First-principles data

Compound	Symmetry	Method	V/N [A^3/atom]
Sc₃TiAl₂O₉	P-3m1	MACE-MPA-0 (machine-learned potential)	10.5